[PBEsol] tetragonal lanthanum platinum arsenide (LaPtAs) (space group I4_1md, no. 109): enthalpy of formation = -1.3 eV per atom
[MS1] rhombohedral yttrium zirconium nitride (Y5Zr3N8) (space group R-3m, no. 166) (remark: doubtful: it includes the strain energy of another functional's geometry): enthalpy of formation = -1.8 eV per atom